adsorbed HfCl4 on a fluorinated monoclinic ZrO2 (-111) surface carrying 18.0 F atoms per nm², intact molecule, surface coverage 0.75 nm^-2
functional: r²SCAN+rVV10
remark: the surface is metastable, as it has a lower form; a bond of the surface opens
shortest bond from adsorbate Cl to surface Zr: 2.58 Å
shortest bond from adsorbate Hf to surface F: 2.15 Å
largest change in Hf-Cl bond length on adsorption: 0.373 Å